Simulation summary

Formula	System	Theory	Remark	Ground-state Bader charge of Zn [e]	Bader atomic charge q(Zn) in the core-hole final state, hole charge counted [e]
fluorinated wurtzite ZnO(10-10) with 11.9 F per nm²	surface Zn atom (bonded to O and 2 F, and to F of the adsorbate; 1.2 Å below the adsorbate-free surface's top heavy atom) beside intact adsorbed MoF6, coverage 0.75 per nm²	r2SCAN on r2SCAN+rVV10 geometries	the surface is metastable, as it has a lower form; partly dissociated, with a bond stretched by over 18%; at best metastable, as a reacted form is lower; a bond of the surface opens	1.46	2.08